Calculated properties

According to Boltzmann equation in PET-MAD, on a structure that the potential relaxed and DFT didn't, CsLiSc2Si4O12 (C2/m) (temperature: 300) has a phonon mean free path at which the normalized cumulative κ<sub>L</sub> reaches 0.5 (BTE with an MLFF, T = 300 K) of 12.0 nm, an aa component of the lattice thermal conductivity tensor at 300 K (phonon Boltzmann equation, ML interatomic potential) of 10.36 W/m·K, a κ<sub>lat</sub> along the b axis at 300 K from the phonon Boltzmann equation with a machine-learned potential of 9.99 W/m·K and a c-axis lattice thermal conductivity at 300 K from the Boltzmann transport equation with a machine-learned potential of 1.01 W/m·K.
At the r2SCAN+D4 level, a (10-13)-oriented surface of ZnSi<sub>2</sub> (P6<sub>3</sub>/mmc, No. 194) shows an E<sub>surf</sub> of 0.7 J/m².
At the r²SCAN level, Mn<sub>2</sub>AlB<sub>4</sub> (Immm, No. 71) shows a magnetic moment of 0.0 Bohr magnetons per atom.
According to GGA-PBEsol, the (10-17) surface of SrPt2Al (R-3m) has an E<sub>surf</sub> of 1.1 J/m².
At the r²SCAN level, MgBeBN (P-3m1, No. 164) shows a density of 2.89 g/cm^3, a decomposition energy ΔE<sub>d</sub> (compound minus competing phases) of 27 meV atom⁻¹, an atomization energy per atom of 4.92 eV per atom and a DOS(E<sub>F</sub>) of 0.08 per eV per atom.
According to r²SCAN, RbNb<sub>3</sub>Se<sub>3</sub> (P2<sub>1</sub>/m, No. 11) has a volume of 26 A^3/atom.
At the r²SCAN level, Co<sub>3</sub>BeSi<sub>4</sub> (C2/m, No. 12) shows a volume of 11 A^3/atom.
At the r²SCAN level, Mg5Hg2Ga (I4/mcm) shows a density of 5.98 g/cm^3, a decomposition energy ΔE<sub>d</sub> (compound minus competing phases) of 20 meV atom⁻¹, an atomization energy per atom of 1.73 eV per atom and a DOS(E<sub>F</sub>) of 0.34 per eV per atom.
At the r2SCAN with independent particles and HSE06's gap level, GeSe (C2/m, No. 12) shows a polarization anisotropy of the absorption onset of 0.17 eV, an IPA optical dielectric constant of 8.74, a theoretical maximum solar cell efficiency for a film 500 nm thick of 12.7 % and an α at λ = 589 nm of 8.39 per μm.
At the HSE06 level, Ag<sub>2</sub>BeSiS<sub>4</sub> (I-42m, No. 121) shows a theoretical E<sub>g</sub>^dir of 2.75 eV, a density of 4.11 g/cm^3 and a decomposition energy ΔE<sub>d</sub> (compound minus competing phases) of 60 meV atom⁻¹.
At the r²SCAN level, AlBN<sub>2</sub> (P2, No. 3) (remark: without LO-TO splitting) shows a highest Γ-point phonon frequency of 1530 1/cm.
At the HSE06 level, Li<sub>2</sub>Zn<sub>4</sub>O<sub>5</sub> (Pnnm, No. 58) shows a theoretical E<sub>g</sub>^dir of 2.94 eV.
According to r2SCAN+rVV10, ScTi2Co2Sb3 (Pmn21) has a K<sub>0</sub> of 119 GPa.
At the r2SCAN+rVV10 level, Nb<sub>6</sub>SnAs (Pm-3, No. 200) shows a magnetic moment of 0.0 Bohr magnetons per atom.
At the r²SCAN level, AgO (P2/c, No. 13) shows a magnetic moment of 0.0 Bohr magnetons per atom.
According to DD-RSH-CAM with spin-orbit coupling, Be2PdO3 (P42/mmc) has a theoretical energy gap of 3.4 eV.
Experiment gives CaGeO3 (triclinic, P-1) a formation enthalpy of -1285.3 kJ/mol (298 K). At the r²SCAN level, CaGeO<sub>3</sub> perovskite (Pnma, No. 62) shows a heat of formation of -2.5 eV per atom.
According to HSE06, SrPt<sub>4</sub>As<sub>6</sub> (C2/c, No. 15) has a theoretical E<sub>g</sub>^dir of 0.52 eV, a density of 10.15 g/cm^3 and a decomposition energy ΔE<sub>d</sub> (compound minus competing phases) of -51 meV atom⁻¹.
At the r²SCAN level, Y<sub>2</sub>Zr<sub>3</sub>O<sub>9</sub> (P-1, No. 2) shows a density of 5.65 g/cm^3, a decomposition energy ΔE<sub>d</sub> (compound minus competing phases) of 32 meV atom⁻¹ and an atomization energy per atom of 7.41 eV per atom.
At the r²SCAN level, Ag<sub>3</sub>Cd<sub>2</sub>In (P2/c, No. 13) shows a density of 9.59 g/cm^3, a decomposition energy ΔE<sub>d</sub> (compound minus competing phases) of 6 meV atom⁻¹, an atomization energy per atom of 2.25 eV per atom and a DOS(E<sub>F</sub>) of 0.26 per eV per atom.
According to r2SCAN+rVV10, Sr<sub>3</sub>GeO (Pnma, No. 62) has a r2SCAN phonon thermal conductivity in the a direction at 300 K from Boltzmann transport theory of 1.96 W/m·K, a κ<sub>lat</sub>,b (300 K, BTE, r2SCAN) of 1.95 W/m·K, a lattice thermal conductivity κ<sub>L</sub> in the c direction at 300 K from the phonon BTE with the r2SCAN functional of 2.08 W/m·K, a mean free path above which phonons carry half of the heat at 300 K (Boltzmann transport, r²SCAN) of 6.6 nm, an isotropic average of the lattice thermal conductivity tensor at 300 K without isotopic disorder (phonon Boltzmann equation, r2SCAN meta-GGA) of 2.01 W/m·K and a four-phonon (4ph) share of scattering among the phonons responsible for heat transport at 300 K from the Peierls–Boltzmann equation in r2SCAN of 13.4 %.
According to r2SCAN+U, NaCuO<sub>2</sub> (Pnnm, No. 58) has a heat of formation of -1.1 eV per atom.
At the r2SCAN, from the optical spectrum level, TbCu₄Au (F4̄3m, no. 216) shows a Drude plasma energy ħω_p of 3.44 eV.
According to GGA-PBEsol, Tc<sub>2</sub>CuIn<sub>8</sub> (P4/mmm, No. 123) has a volume of 22 A^3/atom.